Calculated properties

When single Mn atom on freestanding monolayer h-BN with a tetravacancy (one B and its three nearest neighbours missing) (at its adsorption site) is calculated with r²SCAN+rVV10 (remark: this method missed its lab check), the distance from the sheet's mid-plane is 0.00 Å.

We ran PBE0-D3(BJ)//ωB97X-D3(BJ) on the vapor-phase elimination of atomic Cl from ZrCl(NH$_{2}$)$_{2}$ to give Zr(NH$_{2}$)$_{2}$ (remark: not checked against measurements; a ground state's spin is unsure) and found that its D_0 is 5.48 eV.